| compound | symmetry | theory | electron-phonon resistivity at 300 K [micro-ohm cm] |
|---|---|---|---|
| Y₃GePo₂ | P3̄m1 | r²SCAN | 38 |